First-principles data

SnGeSe4, sheet | DFT-PBE | conduction band minimum below the vacuum level 5.55 eV